Calculated properties

## reaction RhO(EtCp)* → Rh(EtCp)* + O* on Rh(111)
optB88-vdW//rev-vdW-DF2 results
remark: the same calculation in rev-vdW-DF2 missed its lab check
activation barrier from the adsorbed reactant: 0.14 eV

## amorphous mixed oxide of indium, gallium and zinc in the atomic proportions 5:1:6, O atom (bonded to 2 In and 2 Zn at 1.89 to 2.57 Å), defect-free, quenched sample 4
DFT-r2SCAN results
remark: such values missed their lab check; a learned potential made the glass
quadrupole coupling C_Q of ¹⁷O: -2.30 MHz
field-gradient asymmetry η: 0.70

## reaction Ru(tmm)* → Ru* + tmm* on Al-terminated RuAl(100), tmm: trimethylenemethane
optB88-vdW//rev-vdW-DF2 results
remark: the same calculation in rev-vdW-DF2 missed its lab check
activation barrier from the adsorbed reactant: 1.46 eV

## amorphous Ga2O3, Ga atom (neighbours O at 1.86, 1.88, 1.89 and 1.92 Å; nearest metal Ga at 2.99 Å; 3.99 Å from the defect) at an O vacancy holding one H (charge 0; as H on metal; the missing O was bonded to 3 Ga; nearest metals Ga at 1.2 Å, Ga at 1.8 Å, Ga at 2.5 Å, Ga at 3.1 Å and Ga at 3.2 Å)
LAK on r²SCAN geometries results
remark: not checked against measurements; a learned potential made the glass; the isotropic part lacks core polarization; this form is never the stable one in HSE06
isotropic ⁶⁹Ga hyperfine coupling: 37.3 MHz
principal ⁶⁹Ga hyperfine value (smallest in size): 35.0 MHz
principal ⁶⁹Ga hyperfine value (middle in size): 35.8 MHz
principal ⁶⁹Ga hyperfine value (largest in size): 41.1 MHz